r²SCAN run on tetragonal Hf₃ZrGe₄Sb₄ (I4mm, #107), pressurized to 1 GPa finished: near-Fermi-level density of states (DOS, window half-width ≈ 0.4 eV) = 0.319 states/eV per atom
r²SCAN run on Zr2CrIr (Cmmm) finished: near-Fermi-level density of states (DOS, window half-width ≈ 0.4 eV) = 0.632 states/eV per atom, spin polarization near the Fermi level = -49.74 %, maximum zone-centre phonon frequency ω_max of the modelled cell = 224.9 1/cm, largest local spin magnetic moment μ_spin = 1.939 Bohr magnetons
HSE run on Sr2LaAl9 (R-3m) finished: near-Fermi-level density of states (DOS, window half-width ≈ 0.4 eV) = 0.385 states/eV per atom
GGA-PBEsol run on Y2Ag3 (I4/mmm) finished: near-Fermi-level density of states (DOS, window half-width ≈ 0.4 eV) = 0.640 states/eV per atom, maximum zone-centre phonon frequency ω_max of the modelled cell = 164.7 1/cm
HSE run on HfTiTa2Ge2 (I4mm) finished: near-Fermi-level density of states (DOS, window half-width ≈ 0.4 eV) = 0.388 states/eV per atom
HSE run on monoclinic Y₅C (C2/m, #12) finished: near-Fermi-level density of states (DOS, window half-width ≈ 0.4 eV) = 0.949 states/eV per atom
r²SCAN run on tetragonal NdInO (P4/nmm, #129) finished: near-Fermi-level density of states (DOS, window half-width ≈ 0.4 eV) = 1.215 states/eV per atom, spin polarization near the Fermi level = 70.99 %, largest local spin magnetic moment μ_spin = 3.063 Bohr magnetons
r2SCAN-L run on trigonal InSnSb (P3m1, #156) finished: near-Fermi-level density of states (DOS, window half-width ≈ 0.4 eV) = 0.381 states/eV per atom
r²SCAN run on TiNbC (I41md) finished: near-Fermi-level density of states (DOS, window half-width ≈ 0.4 eV) = 0.631 states/eV per atom
mBEEF run on orthorhombic La₂MnCoSi₆ (Amm2, #38) finished: near-Fermi-level density of states (DOS, window half-width ≈ 0.4 eV) = 0.454 states/eV per atom
r2SCAN+rVV10 run on monoclinic Mg₂Hg₄TeSSe₄ (C2/m, #12) finished: near-Fermi-level density of states (DOS, window half-width ≈ 0.4 eV) = 0.290 states/eV per atom
GGA-PBEsol run on Sn5GeC4 (Imm2) finished: near-Fermi-level density of states (DOS, window half-width ≈ 0.4 eV) = 0.138 states/eV per atom, maximum zone-centre phonon frequency ω_max of the modelled cell = 590.6 1/cm
PBEsol+SOC run on trigonal Mn₂SnNi₉ (P3̄m1, #164) finished: near-Fermi-level density of states (DOS, window half-width ≈ 0.4 eV) = 1.083 states/eV per atom, largest local spin magnetic moment μ_spin = 3.228 Bohr magnetons, magnitude of the largest atomic orbital magnetic moment = 0.019 Bohr magnetons
vdW-DF2 run on Pt (Fm-3m) finished: near-Fermi-level density of states (DOS, window half-width ≈ 0.4 eV) = 1.793 states/eV per atom, polarization-averaged intraband plasma energy = 7.558 eV, mean ρ0 × λ over crystal directions = 3.980 10⁻¹⁶ Ω m² [experimental value: plasma energy 6.6 eV (300 K, infrared Drude fit)]
MS-B86bl run on 4Hb-TaS₂ finished: near-Fermi-level density of states (DOS, window half-width ≈ 0.4 eV) = 0.511 states/eV per atom
TASK run on rhombohedral CdNS₃ (R3̄, #148) finished: near-Fermi-level density of states (DOS, window half-width ≈ 0.4 eV) = 0.156 states/eV per atom
GGA-PBEsol run on orthorhombic Pd₂CuAl (Fmmm, #69) finished: near-Fermi-level density of states (DOS, window half-width ≈ 0.4 eV) = 0.252 states/eV per atom
HSEsol run on orthorhombic Ba₄Au₂CuAgAs₄ (Imm2, #44) finished: near-Fermi-level density of states (DOS, window half-width ≈ 0.4 eV) = 0.044 states/eV per atom, Ba₂AuCuAs₂–Ba₂AuAgAs₂ mixing energy (P6̄m2 endmembers as reference) = -2.332 meV per atom
r²SCAN run on HfZr3W4N4 (I4mm) finished: near-Fermi-level density of states (DOS, window half-width ≈ 0.4 eV) = 0.399 states/eV per atom
GGA-PBEsol run on Be4TeO3 (P-43m) finished: near-Fermi-level density of states (DOS, window half-width ≈ 0.4 eV) = 0.199 states/eV per atom, Voigt–Reuss–Hill shear modulus = 50.62 GPa, VRH-averaged elastic modulus E = 134.4 GPa, νH = 0.327, longitudinal sound velocity vl (polycrystalline) = 6.789 km s⁻¹, S-wave velocity of the polycrystalline material = 3.441 km s⁻¹
PBEsol+SOC run on MgCuO2 (Cmme) finished: near-Fermi-level density of states (DOS, window half-width ≈ 0.4 eV) = 0.274 states/eV per atom
r²SCAN run on cubic CoSn₂ (Fm3̄m, #225) finished: near-Fermi-level density of states (DOS, window half-width ≈ 0.4 eV) = 0.612 states/eV per atom
r²SCAN run on Mg2HfZr7Zn2 (I4mm), +1% uniaxial strain along [001] finished: near-Fermi-level density of states (DOS, window half-width ≈ 0.4 eV) = 0.807 states/eV per atom, total energy per atom referenced to zero strain = 0.339 meV per atom, σ (uniaxial, tension positive) = 0.370 GPa
r2SCAN+rVV10 run on tetragonal Sc₂MnNiAu₈ (I4/mmm, #139) finished: near-Fermi-level density of states (DOS, window half-width ≈ 0.4 eV) = 0.453 states/eV per atom, spin polarization near the Fermi level = -21.44 %, largest local spin magnetic moment μ_spin = 4.289 Bohr magnetons